Relaxed structures from a DFT study of a neutral Bi atom on As's site in clean GaAs(111)B-2×2

They can include metastable forms and reference structures, such as a clean host or a free molecule. Learned potentials proposed many of the starting structures, and made any amorphous part.

A slab (As71BiGa60H18), relaxed in r2SCAN+rVV10 with the first 45 atoms held:
150
Lattice="13.834 0 0 6.917 11.9806 0 0 0 32.5" pbc="T T F"
H 12.394 0.087 6
H 0.795 1.204 6
H 7.562 2.704 6
H 5.477 4.08 6
H 7.712 5.197 6
H 14.479 6.697 6
H 12.394 8.073 6
H 14.628 9.191 6
H 7.562 10.691 6
As 0 0 6.51
As 6.917 3.994 6.51
As 13.834 7.987 6.51
H 6.917 0 7.4
H 3.458 1.997 7.4
H 10.375 1.997 7.4
H 13.834 3.994 7.4
H 3.459 5.99 7.4
H 10.376 5.99 7.4
H 6.917 7.987 7.4
H 10.376 9.984 7.4
H 17.293 9.984 7.4
Ga 0 0 8.97
Ga 6.917 0 8.97
Ga 3.458 1.997 8.97
Ga 10.375 1.997 8.97
Ga 6.917 3.994 8.97
Ga 13.834 3.994 8.97
Ga 3.459 5.99 8.97
Ga 10.376 5.99 8.97
Ga 6.917 7.987 8.97
Ga 13.834 7.987 8.97
Ga 10.376 9.984 8.97
Ga 17.293 9.984 8.97
As 2.306 0 9.785
As 9.223 0 9.785
As 5.764 1.997 9.785
As 12.681 1.997 9.785
As 2.306 3.994 9.785
As 9.223 3.994 9.785
As 5.764 5.99 9.785
As 12.681 5.99 9.785
As 9.223 7.987 9.785
As 16.14 7.987 9.785
As 5.764 9.984 9.785
As 12.681 9.984 9.785
Ga 2.281 0.001 12.242
Ga 9.214 0 12.205
Ga 5.782 2.013 12.23
Ga 12.699 1.983 12.231
Ga 9.198 3.993 12.242
Ga 16.133 3.994 12.205
Ga 5.783 5.975 12.23
Ga 12.698 6.006 12.23
Ga 9.214 7.986 12.204
Ga 16.114 7.988 12.242
Ga 5.78 10.001 12.23
Ga 12.697 9.968 12.231
As 4.616 0.001 13.014
As 11.519 0.002 13.014
As 4.605 3.994 13.014
As 11.533 3.994 13.016
As 4.615 7.987 13.013
As 11.52 7.986 13.014
As 8.073 1.987 13.068
As 14.991 2.008 13.069
As 8.074 5.999 13.069
As 14.989 5.981 13.066
As 8.073 9.974 13.065
As 14.989 9.993 13.069
Ga 11.527 0.004 15.436
Ga 4.615 3.994 15.436
Ga 11.527 7.984 15.436
Ga 4.622 0.002 15.479
Ga 8.066 1.99 15.517
Ga 14.985 2.006 15.518
Ga 11.538 3.994 15.483
Ga 8.067 5.996 15.518
Ga 14.981 5.983 15.514
Ga 4.621 7.987 15.477
Ga 8.066 9.976 15.512
Ga 14.98 9.99 15.518
As 13.81 0 16.282
As 3.478 2.016 16.282
As 10.389 1.984 16.284
As 6.895 3.992 16.295
As 3.473 5.973 16.273
As 10.391 6.004 16.286
As 13.806 7.985 16.291
As 10.392 9.968 16.273
As 17.308 10 16.272
As 6.911 0 16.364
As 13.83 3.995 16.364
As 6.913 7.987 16.357
Ga 3.496 2.047 18.724
Ga 10.402 1.959 18.727
Ga 6.866 3.992 18.736
Ga 3.486 5.944 18.712
Ga 10.405 6.031 18.729
Ga 13.771 7.984 18.731
Ga 10.41 9.942 18.712
Ga 17.325 10.029 18.711
Ga 20.695 11.979 18.717
Ga 6.914 0 18.834
Ga 13.832 3.994 18.834
Ga 6.915 7.987 18.825
As 2.308 0.003 19.313
As 16.137 7.987 19.313
As 9.222 3.996 19.363
As 12.678 1.982 19.635
As 2.32 3.995 19.638
As 5.752 5.981 19.633
As 9.239 7.993 19.622
As 12.674 9.973 19.649
As 19.593 9.994 19.637
As 16.156 11.977 19.625
As 5.764 2.007 19.661
As 12.673 5.996 19.661
Ga 2.308 0.008 21.678
Ga 9.212 4.014 21.743
Ga 16.134 7.991 21.678
Ga 9.41 -0.001 22.105
Ga 12.589 1.835 22.113
Ga 2.496 3.996 22.127
Ga 5.666 5.839 22.11
Ga 9.404 7.997 22.103
Ga 12.584 9.822 22.134
Ga 19.502 10.151 22.119
Ga 5.675 2.158 22.151
Ga 12.587 6.149 22.151
As 4.521 0 22.696
As 1.196 1.925 22.686
As 8.122 2.055 22.709
As 11.453 3.978 22.713
As 8.087 5.962 22.695
As 15.033 6.068 22.693
As 18.353 7.993 22.678
As 15.029 9.911 22.686
As 8.112 10.067 22.675
As 11.526 0.001 23.292
As 4.615 4.007 23.303
As 11.512 7.99 23.303
As 1.579 1.239 25.003
As 8.643 2.509 25.048
As 15.432 6.751 25.008
As 17.58 7.995 24.997
As 15.43 9.236 25.003
As 8.495 10.736 24.995
As 10.646 11.975 25.01
As 10.798 3.753 25.05
Bi 8.494 5.257 25.285

A slab (As71BiGa60H18), relaxed in r2SCAN+rVV10 with the first 45 atoms held:
150
Lattice="13.834 0 0 6.917 11.9806 0 0 0 32.5" pbc="T T F"
H 12.394 0.087 6
H 0.795 1.204 6
H 7.562 2.704 6
H 5.477 4.08 6
H 7.712 5.197 6
H 14.479 6.697 6
H 12.394 8.073 6
H 14.628 9.191 6
H 7.562 10.691 6
As 0 0 6.51
As 6.917 3.994 6.51
As 13.834 7.987 6.51
H 6.917 0 7.4
H 3.458 1.997 7.4
H 10.375 1.997 7.4
H 13.834 3.994 7.4
H 3.459 5.99 7.4
H 10.376 5.99 7.4
H 6.917 7.987 7.4
H 10.376 9.984 7.4
H 17.293 9.984 7.4
Ga 0 0 8.97
Ga 6.917 0 8.97
Ga 3.458 1.997 8.97
Ga 10.375 1.997 8.97
Ga 6.917 3.994 8.97
Ga 13.834 3.994 8.97
Ga 3.459 5.99 8.97
Ga 10.376 5.99 8.97
Ga 6.917 7.987 8.97
Ga 13.834 7.987 8.97
Ga 10.376 9.984 8.97
Ga 17.293 9.984 8.97
As 2.306 0 9.785
As 9.223 0 9.785
As 5.764 1.997 9.785
As 12.681 1.997 9.785
As 2.306 3.994 9.785
As 9.223 3.994 9.785
As 5.764 5.99 9.785
As 12.681 5.99 9.785
As 9.223 7.987 9.785
As 16.14 7.987 9.785
As 5.764 9.984 9.785
As 12.681 9.984 9.785
Ga 2.28 -0.001 12.243
Ga 9.213 0.001 12.205
Ga 5.782 2.013 12.229
Ga 12.698 1.984 12.231
Ga 9.197 3.995 12.242
Ga 16.133 3.994 12.205
Ga 5.783 5.976 12.23
Ga 12.698 6.006 12.229
Ga 9.213 7.986 12.204
Ga 16.116 7.988 12.243
Ga 5.782 9.999 12.229
Ga 12.697 9.968 12.231
As 4.615 0.001 13.013
As 11.521 0 13.008
As 4.606 3.994 13.014
As 11.531 3.996 13.017
As 4.618 7.987 13.016
As 11.519 7.985 13.014
As 8.072 1.989 13.069
As 14.991 2.007 13.068
As 8.073 6 13.073
As 14.989 5.981 13.065
As 8.072 9.972 13.068
As 14.989 9.993 13.068
Ga 11.529 0 15.427
Ga 4.618 3.996 15.435
Ga 11.524 7.983 15.435
Ga 4.623 0.003 15.478
Ga 8.064 1.993 15.518
Ga 14.984 2.006 15.516
Ga 11.536 3.997 15.483
Ga 8.067 5.997 15.524
Ga 14.98 5.983 15.513
Ga 4.626 7.986 15.483
Ga 8.064 9.972 15.517
Ga 14.981 9.991 15.516
As 3.478 2.018 16.277
As 10.392 1.979 16.271
As 6.894 3.995 16.305
As 3.472 5.973 16.271
As 10.389 6.007 16.296
As 13.804 7.986 16.286
As 10.392 9.969 16.271
As 17.31 10 16.271
As 20.726 11.979 16.28
As 6.912 0.002 16.361
As 13.827 3.995 16.361
As 6.915 7.983 16.378
Ga 13.779 0.002 18.716
Ga 10.408 1.95 18.709
Ga 3.495 2.049 18.718
Ga 3.487 5.945 18.71
Ga 10.405 6.032 18.744
Ga 13.769 7.985 18.724
Ga 10.409 9.942 18.709
Ga 17.322 10.03 18.709
Ga 6.918 0.003 18.83
Ga 6.865 3.993 18.75
Ga 13.827 3.993 18.83
Ga 6.915 7.986 18.854
As 2.309 0.006 19.306
As 9.23 3.983 19.348
As 16.134 7.988 19.305
As 12.676 1.98 19.636
As 2.316 3.996 19.629
As 12.675 9.978 19.64
As 19.591 9.997 19.639
As 16.159 11.977 19.625
As 5.761 2.007 19.659
As 5.744 5.977 19.664
As 12.674 5.998 19.659
As 9.246 7.999 19.652
Ga 2.312 0.047 21.669
Ga 9.265 3.923 21.719
Ga 16.098 8.007 21.669
Ga 12.593 1.821 22.115
Ga 5.674 2.162 22.147
Ga 2.45 3.986 22.114
Ga 5.478 5.827 22.14
Ga 12.584 6.152 22.147
Ga 9.508 8.153 22.132
Ga 12.616 9.856 22.122
Ga 19.502 10.152 22.115
Ga 16.338 11.97 22.108
As 4.523 0.012 22.687
As 1.179 1.933 22.683
As 8.126 2.02 22.71
As 11.481 3.958 22.713
As 15.023 6.073 22.684
As 18.298 8.02 22.686
As 15.031 9.93 22.683
As 8.117 10.128 22.683
Bi 8.076 5.982 22.901
As 4.537 3.958 23.322
As 11.594 8.032 23.321
As 18.447 11.976 23.297
As 3.739 0.028 25.003
As 1.596 1.284 25
As 15.399 6.759 25.001
As 17.54 8.014 25.007
As 15.383 9.243 25
As 8.498 10.782 25.005
As 8.653 2.496 25.055
As 10.805 3.738 25.058
As 8.673 4.946 25.355

A slab (As71BiGa60H18), relaxed in r2SCAN+rVV10 with the first 45 atoms held:
150
Lattice="13.834 0 0 6.917 11.9806 0 0 0 32.5" pbc="T T F"
H 12.394 0.087 6
H 0.795 1.204 6
H 7.562 2.704 6
H 5.477 4.08 6
H 7.712 5.197 6
H 14.479 6.697 6
H 12.394 8.073 6
H 14.628 9.191 6
H 7.562 10.691 6
As 0 0 6.51
As 6.917 3.994 6.51
As 13.834 7.987 6.51
H 6.917 0 7.4
H 3.458 1.997 7.4
H 10.375 1.997 7.4
H 13.834 3.994 7.4
H 3.459 5.99 7.4
H 10.376 5.99 7.4
H 6.917 7.987 7.4
H 10.376 9.984 7.4
H 17.293 9.984 7.4
Ga 0 0 8.97
Ga 6.917 0 8.97
Ga 3.458 1.997 8.97
Ga 10.375 1.997 8.97
Ga 6.917 3.994 8.97
Ga 13.834 3.994 8.97
Ga 3.459 5.99 8.97
Ga 10.376 5.99 8.97
Ga 6.917 7.987 8.97
Ga 13.834 7.987 8.97
Ga 10.376 9.984 8.97
Ga 17.293 9.984 8.97
As 2.306 0 9.785
As 9.223 0 9.785
As 5.764 1.997 9.785
As 12.681 1.997 9.785
As 2.306 3.994 9.785
As 9.223 3.994 9.785
As 5.764 5.99 9.785
As 12.681 5.99 9.785
As 9.223 7.987 9.785
As 16.14 7.987 9.785
As 5.764 9.984 9.785
As 12.681 9.984 9.785
Ga 2.281 0 12.242
Ga 9.213 0.001 12.204
Ga 5.781 2.013 12.23
Ga 12.7 1.983 12.23
Ga 9.198 3.994 12.242
Ga 16.132 3.994 12.204
Ga 5.781 5.975 12.23
Ga 12.7 6.005 12.23
Ga 9.213 7.986 12.204
Ga 16.115 7.987 12.242
Ga 5.781 9.998 12.23
Ga 12.698 9.971 12.23
As 4.615 0.002 13.017
As 11.521 0 13.008
As 4.604 3.994 13.015
As 11.533 3.994 13.015
As 4.615 7.986 13.017
As 11.521 7.987 13.008
As 1.158 2.007 13.069
As 8.072 1.988 13.069
As 8.072 5.999 13.069
As 14.991 5.98 13.069
As 8.073 9.973 13.067
As 14.99 9.994 13.067
Ga 11.529 0 15.427
Ga 4.612 3.994 15.436
Ga 11.529 7.988 15.427
Ga 4.621 0.003 15.484
Ga 8.063 1.991 15.518
Ga 14.986 2.006 15.518
Ga 11.539 3.994 15.481
Ga 8.064 5.996 15.518
Ga 14.985 5.982 15.518
Ga 4.621 7.984 15.484
Ga 8.065 9.975 15.516
Ga 14.982 9.993 15.515
As 13.808 0.001 16.282
As 3.476 2.017 16.288
As 10.391 1.978 16.273
As 6.889 3.993 16.297
As 3.476 5.971 16.288
As 10.392 6.009 16.272
As 13.808 7.986 16.282
As 10.393 9.966 16.273
As 17.31 10.002 16.272
As 6.912 0 16.366
As 13.83 3.993 16.366
As 6.912 7.986 16.366
Ga 13.774 0.001 18.718
Ga 10.408 1.948 18.712
Ga 3.491 2.045 18.732
Ga 6.858 3.994 18.739
Ga 3.491 5.943 18.733
Ga 10.408 6.04 18.711
Ga 13.774 7.986 18.718
Ga 10.41 9.935 18.712
Ga 17.327 10.033 18.711
Ga 6.914 0.001 18.837
Ga 13.833 3.994 18.837
Ga 6.914 7.986 18.837
As 9.228 3.994 19.306
As 16.139 7.991 19.306
As 9.222 11.977 19.306
As 12.672 1.984 19.644
As 12.672 6.002 19.643
As 9.24 7.989 19.633
As 12.676 9.969 19.644
As 19.593 9.998 19.643
As 16.157 11.978 19.633
As 5.759 2.006 19.664
As 2.318 3.994 19.654
As 5.759 5.981 19.665
Ga 9.238 3.995 21.669
Ga 16.133 8.001 21.669
Ga 9.217 11.969 21.669
Ga 12.565 1.823 22.127
Ga 2.409 3.994 22.146
Ga 12.566 6.164 22.126
Ga 9.432 8.001 22.119
Ga 12.589 9.797 22.127
Ga 19.507 10.171 22.126
Ga 16.35 11.968 22.119
Ga 5.715 2.084 22.154
Ga 5.713 5.903 22.154
As 1.16 1.896 22.669
As 8.156 2.054 22.669
As 11.45 3.994 22.684
As 8.155 5.935 22.669
As 14.995 6.092 22.668
As 18.354 8.032 22.672
As 15.027 9.917 22.681
As 8.111 10.052 22.681
As 11.437 11.936 22.672
As 11.527 -0.001 23.317
As 11.527 7.986 23.317
Bi 4.61 3.993 23.682
As 1.583 1.235 24.986
As 8.514 2.75 24.986
As 10.662 3.994 25.001
As 8.514 5.237 24.986
As 15.417 6.752 24.986
As 17.571 7.995 24.988
As 15.42 9.234 24.999
As 8.503 10.733 24.999
As 10.654 11.972 24.989

A slab (As71BiGa60H18), relaxed in r2SCAN+rVV10 with the first 45 atoms held:
150
Lattice="13.834 0 0 6.917 11.9806 0 0 0 32.5" pbc="T T F"
H 12.394 0.087 6
H 0.795 1.204 6
H 7.562 2.704 6
H 5.477 4.08 6
H 7.712 5.197 6
H 14.479 6.697 6
H 12.394 8.073 6
H 14.628 9.191 6
H 7.562 10.691 6
As 0 0 6.51
As 6.917 3.994 6.51
As 13.834 7.987 6.51
H 6.917 0 7.4
H 3.458 1.997 7.4
H 10.375 1.997 7.4
H 13.834 3.994 7.4
H 3.459 5.99 7.4
H 10.376 5.99 7.4
H 6.917 7.987 7.4
H 10.376 9.984 7.4
H 17.293 9.984 7.4
Ga 0 0 8.97
Ga 6.917 0 8.97
Ga 3.458 1.997 8.97
Ga 10.375 1.997 8.97
Ga 6.917 3.994 8.97
Ga 13.834 3.994 8.97
Ga 3.459 5.99 8.97
Ga 10.376 5.99 8.97
Ga 6.917 7.987 8.97
Ga 13.834 7.987 8.97
Ga 10.376 9.984 8.97
Ga 17.293 9.984 8.97
As 2.306 0 9.785
As 9.223 0 9.785
As 5.764 1.997 9.785
As 12.681 1.997 9.785
As 2.306 3.994 9.785
As 9.223 3.994 9.785
As 5.764 5.99 9.785
As 12.681 5.99 9.785
As 9.223 7.987 9.785
As 16.14 7.987 9.785
As 5.764 9.984 9.785
As 12.681 9.984 9.785
Ga 2.281 0 12.244
Ga 9.214 0.001 12.205
Ga 5.782 2.012 12.231
Ga 12.698 1.983 12.231
Ga 9.198 3.994 12.245
Ga 16.12 3.994 12.201
Ga 5.782 5.976 12.231
Ga 12.698 6.005 12.231
Ga 9.214 7.987 12.205
Ga 16.115 7.987 12.244
Ga 5.787 9.989 12.226
Ga 12.704 9.979 12.226
As 4.616 0.003 13.022
As 4.592 3.994 12.993
As 11.532 3.994 13.025
As 4.616 7.985 13.022
As 11.527 7.998 12.993
As 18.444 11.97 12.993
As 8.074 1.988 13.077
As 14.988 2.005 13.074
As 8.074 5.999 13.077
As 14.988 5.982 13.074
As 8.076 9.973 13.074
As 14.993 9.995 13.073
Ga 4.588 3.994 15.405
Ga 11.541 8.008 15.405
Ga 18.458 11.96 15.405
Ga 4.619 0.004 15.49
Ga 8.064 1.987 15.531
Ga 14.981 2 15.524
Ga 11.542 3.994 15.497
Ga 8.065 6 15.531
Ga 14.981 5.987 15.525
Ga 4.619 7.983 15.49
Ga 8.071 9.977 15.525
Ga 14.988 9.991 15.524
As 10.41 1.947 16.257
As 3.472 2.018 16.288
As 6.855 3.993 16.266
As 3.471 5.97 16.288
As 10.41 6.04 16.257
As 13.808 7.991 16.297
As 10.396 9.968 16.288
As 17.313 10 16.288
As 20.725 11.976 16.297
As 13.832 3.993 16.374
As 6.912 7.988 16.373
As 13.829 11.979 16.373
Ga 10.506 1.781 18.689
Ga 3.463 2.039 18.734
Ga 6.663 3.994 18.696
Ga 3.463 5.949 18.734
Ga 10.505 6.207 18.689
Ga 13.794 8.008 18.741
Ga 10.417 9.964 18.734
Ga 17.334 10.005 18.734
Ga 20.712 11.96 18.741
Ga 6.919 0.006 18.843
Ga 13.825 3.994 18.843
Ga 6.919 7.981 18.843
As 2.307 0 19.333
Bi 9.223 3.994 19.273
As 16.14 7.987 19.333
As 5.714 1.982 19.678
As 12.72 1.96 19.679
As 2.311 3.994 19.653
As 5.714 6.005 19.679
As 12.72 6.026 19.678
As 9.238 8.038 19.668
As 12.68 9.981 19.663
As 19.598 9.986 19.663
As 16.155 11.929 19.668
Ga 2.307 0.001 21.7
Ga 16.141 7.988 21.7
Ga 9.224 3.995 21.847
Ga 2.49 3.994 22.141
Ga 12.59 9.825 22.148
Ga 19.507 10.142 22.148
Ga 9.411 0.004 22.165
Ga 12.585 1.836 22.172
Ga 5.674 2.16 22.172
Ga 5.673 5.827 22.172
Ga 12.586 6.151 22.172
Ga 9.411 7.985 22.165
As 4.523 -0.001 22.713
As 1.199 1.921 22.711
As 15.034 6.067 22.71
As 18.357 7.988 22.713
As 15.031 9.907 22.71
As 8.115 10.062 22.71
As 8.109 2.062 22.79
As 11.453 3.994 22.794
As 8.108 5.926 22.791
As 4.6 3.993 23.332
As 11.533 7.996 23.332
As 18.45 11.971 23.332
As 1.595 1.246 25.028
As 15.429 6.742 25.027
As 17.573 7.995 25.029
As 15.417 9.226 25.027
As 8.499 10.743 25.027
As 10.656 11.973 25.03
As 8.506 2.752 25.122
As 10.656 3.994 25.125
As 8.506 5.235 25.123

A slab (As71BiGa60H18), relaxed in r2SCAN+rVV10 with the first 45 atoms held:
150
Lattice="13.834 0 0 6.917 11.9806 0 0 0 32.5" pbc="T T F"
H 12.394 0.087 6
H 0.795 1.204 6
H 7.562 2.704 6
H 5.477 4.08 6
H 7.712 5.197 6
H 14.479 6.697 6
H 12.394 8.073 6
H 14.628 9.191 6
H 7.562 10.691 6
As 0 0 6.51
As 6.917 3.994 6.51
As 13.834 7.987 6.51
H 6.917 0 7.4
H 3.458 1.997 7.4
H 10.375 1.997 7.4
H 13.834 3.994 7.4
H 3.459 5.99 7.4
H 10.376 5.99 7.4
H 6.917 7.987 7.4
H 10.376 9.984 7.4
H 17.293 9.984 7.4
Ga 0 0 8.97
Ga 6.917 0 8.97
Ga 3.458 1.997 8.97
Ga 10.375 1.997 8.97
Ga 6.917 3.994 8.97
Ga 13.834 3.994 8.97
Ga 3.459 5.99 8.97
Ga 10.376 5.99 8.97
Ga 6.917 7.987 8.97
Ga 13.834 7.987 8.97
Ga 10.376 9.984 8.97
Ga 17.293 9.984 8.97
As 2.306 0 9.785
As 9.223 0 9.785
As 5.764 1.997 9.785
As 12.681 1.997 9.785
As 2.306 3.994 9.785
As 9.223 3.994 9.785
As 5.764 5.99 9.785
As 12.681 5.99 9.785
As 9.223 7.987 9.785
As 16.14 7.987 9.785
As 5.764 9.984 9.785
As 12.681 9.984 9.785
Ga 2.285 0.008 12.239
Ga 5.781 2.013 12.23
Ga 12.699 1.982 12.232
Ga 9.198 3.994 12.243
Ga 16.132 3.994 12.205
Ga 5.781 5.976 12.233
Ga 12.691 6.006 12.227
Ga 9.215 7.987 12.205
Ga 16.115 7.988 12.243
Ga 5.781 9.999 12.231
Ga 12.698 9.97 12.232
Ga 16.135 11.975 12.202
As 4.617 0.002 13.02
As 11.521 0 13.017
As 4.604 3.994 13.019
As 11.531 3.993 13.021
As 4.615 7.987 13.021
As 11.519 7.988 13.017
As 8.077 1.98 13.055
As 14.991 2.009 13.072
As 8.073 6 13.073
As 14.981 5.98 13.055
As 8.077 9.982 13.053
As 14.989 9.992 13.072
Ga 11.531 0.002 15.439
Ga 4.61 3.991 15.443
Ga 11.529 7.99 15.439
Ga 4.625 0.002 15.488
Ga 8.074 1.976 15.498
Ga 14.983 2.008 15.522
Ga 11.538 3.99 15.489
Ga 8.071 5.998 15.525
Ga 14.967 5.983 15.498
Ga 4.618 7.992 15.491
Ga 8.074 9.99 15.494
Ga 14.979 9.99 15.523
As 13.812 0.002 16.29
As 3.475 2.014 16.292
As 10.391 1.977 16.288
As 6.904 3.974 16.268
As 3.451 5.974 16.259
As 10.395 6.007 16.287
As 6.925 8.008 16.341
As 13.807 7.985 16.297
As 10.392 9.97 16.281
As 17.306 10.003 16.287
As 6.915 0 16.372
As 13.828 3.995 16.372
Ga 13.782 0.028 18.73
Ga 10.424 1.934 18.733
Ga 3.493 2.048 18.736
Ga 6.93 3.864 18.693
Ga 17.178 5.941 18.687
Ga 10.404 6.037 18.728
Ga 13.753 7.993 18.739
Ga 10.428 9.956 18.723
Ga 17.326 10.028 18.728
Ga 13.809 3.987 18.847
Ga 6.997 8.13 18.796
Ga 13.837 11.957 18.847
As 2.308 0.004 19.324
As 9.26 3.971 19.345
As 16.103 8.008 19.345
As 16.156 11.976 19.649
As 5.76 1.963 19.675
As 12.676 1.985 19.656
As 16.116 3.974 19.665
As 12.671 6 19.659
As 9.279 8.013 19.651
As 12.674 9.972 19.656
As 19.593 10.044 19.662
Bi 5.766 5.992 19.758
Ga 9.205 3.995 21.717
Ga 16.151 7.972 21.717
Ga 9.222 11.978 21.69
Ga 12.584 1.827 22.134
Ga 12.587 6.147 22.143
Ga 9.406 7.985 22.148
Ga 12.582 9.814 22.135
Ga 16.324 11.978 22.136
Ga 5.672 2.149 22.172
Ga 2.485 3.99 22.165
Ga 19.505 10.14 22.155
Ga 5.66 5.811 22.451
As 1.189 1.911 22.704
As 8.116 2.067 22.727
As 11.445 3.983 22.692
As 15.026 6.065 22.727
As 15.02 9.907 22.689
As 8.113 10.056 22.699
As 11.436 11.967 22.705
As 8.133 5.907 22.806
As 18.341 7.999 22.808
As 11.529 7.981 23.319
As 18.439 11.979 23.319
As 4.557 3.9 23.436
As 1.582 1.229 25.021
As 8.561 2.72 25.048
As 10.738 3.915 25.028
As 15.367 6.777 25.048
As 15.314 9.261 25.025
As 8.498 10.727 25.019
As 10.648 11.968 25.022
As 8.627 5.205 25.1
As 17.486 8.077 25.102

A slab (As71BiGa60H18), relaxed in r2SCAN+rVV10 with the first 45 atoms held:
150
Lattice="13.834 0 0 6.917 11.9806 0 0 0 32.5" pbc="T T F"
H 12.394 0.087 6
H 0.795 1.204 6
H 7.562 2.704 6
H 5.477 4.08 6
H 7.712 5.197 6
H 14.479 6.697 6
H 12.394 8.073 6
H 14.628 9.191 6
H 7.562 10.691 6
As 0 0 6.51
As 6.917 3.994 6.51
As 13.834 7.987 6.51
H 6.917 0 7.4
H 3.458 1.997 7.4
H 10.375 1.997 7.4
H 13.834 3.994 7.4
H 3.459 5.99 7.4
H 10.376 5.99 7.4
H 6.917 7.987 7.4
H 10.376 9.984 7.4
H 17.293 9.984 7.4
Ga 0 0 8.97
Ga 6.917 0 8.97
Ga 3.458 1.997 8.97
Ga 10.375 1.997 8.97
Ga 6.917 3.994 8.97
Ga 13.834 3.994 8.97
Ga 3.459 5.99 8.97
Ga 10.376 5.99 8.97
Ga 6.917 7.987 8.97
Ga 13.834 7.987 8.97
Ga 10.376 9.984 8.97
Ga 17.293 9.984 8.97
As 2.306 0 9.785
As 9.223 0 9.785
As 5.764 1.997 9.785
As 12.681 1.997 9.785
As 2.306 3.994 9.785
As 9.223 3.994 9.785
As 5.764 5.99 9.785
As 12.681 5.99 9.785
As 9.223 7.987 9.785
As 16.14 7.987 9.785
As 5.764 9.984 9.785
As 12.681 9.984 9.785
Ga 2.279 0.004 12.245
Ga 5.78 2.007 12.236
Ga 12.697 1.978 12.233
Ga 9.204 3.994 12.248
Ga 16.109 3.994 12.194
Ga 5.78 5.981 12.236
Ga 12.697 6.01 12.233
Ga 9.224 8.004 12.195
Ga 16.113 7.984 12.245
Ga 5.786 9.999 12.233
Ga 12.703 9.969 12.233
Ga 16.141 11.965 12.195
As 8.087 1.964 13.045
As 4.576 3.994 12.98
As 11.536 3.994 13.023
As 8.087 6.023 13.045
As 4.614 7.989 13.024
As 11.524 7.992 13.023
As 11.531 11.979 13.024
As 18.441 11.976 13.023
As 14.985 2.006 13.08
As 14.985 5.981 13.08
As 8.076 9.979 13.079
As 14.993 9.989 13.079
Ga 4.435 3.994 15.383
Ga 11.552 8.01 15.448
Ga 18.469 11.959 15.448
Ga 4.624 0.004 15.491
Ga 8.152 1.843 15.48
Ga 14.955 1.996 15.534
Ga 11.537 3.994 15.491
Ga 14.954 5.992 15.534
Ga 8.152 6.144 15.479
Ga 4.624 7.984 15.491
Ga 8.074 10.007 15.532
Ga 14.991 9.961 15.532
As 13.81 -0.001 16.318
As 3.433 1.992 16.302
As 10.437 1.953 16.3
Bi 6.884 3.993 16.319
As 10.437 6.033 16.3
As 17.266 5.995 16.302
As 13.81 7.987 16.318
As 10.396 9.973 16.297
As 17.313 9.995 16.296
As 13.824 3.993 16.383
As 6.916 8.036 16.384
As 13.833 11.931 16.384
Ga 10.406 1.946 18.747
Ga 10.406 6.042 18.747
Ga 10.41 9.94 18.741
Ga 17.327 10.029 18.74
Ga 13.778 0.001 18.759
Ga 3.491 2.049 18.751
Ga 3.491 5.939 18.752
Ga 13.778 7.986 18.759
Ga 13.83 3.994 18.856
Ga 6.922 7.989 18.862
Ga 13.839 11.978 18.862
Ga 6.85 3.994 18.95
As 2.31 0.001 19.35
As 16.144 7.987 19.349
As 9.243 3.994 19.386
As 5.743 1.974 19.737
As 12.675 1.988 19.678
As 2.318 3.994 19.671
As 5.743 6.013 19.737
As 12.675 5.999 19.678
As 9.241 7.991 19.667
As 12.675 9.973 19.675
As 19.592 9.994 19.675
As 16.158 11.977 19.667
Ga 9.257 3.995 21.748
Ga 16.148 7.991 21.718
Ga 9.231 11.979 21.718
Ga 9.411 0.004 22.159
Ga 12.594 1.835 22.165
Ga 5.664 2.138 22.214
Ga 2.495 3.994 22.164
Ga 5.664 5.849 22.214
Ga 12.595 6.153 22.165
Ga 9.411 7.984 22.159
Ga 12.586 9.82 22.161
Ga 19.504 10.147 22.16
As 1.201 1.917 22.724
As 8.121 2.075 22.738
As 8.12 5.913 22.739
As 15.036 6.071 22.723
As 15.027 9.913 22.714
As 8.111 10.056 22.713
As 11.466 3.993 22.757
As 18.351 8.002 22.759
As 11.434 11.965 22.758
As 11.53 0.001 23.336
As 11.53 7.985 23.336
As 4.603 3.993 23.359
As 1.572 1.23 25.043
As 15.406 6.758 25.043
As 15.386 9.241 25.038
As 8.469 10.727 25.037
As 8.522 2.751 25.059
As 10.672 3.994 25.071
As 8.522 5.236 25.059
As 17.545 8.02 25.067
As 10.628 11.948 25.067
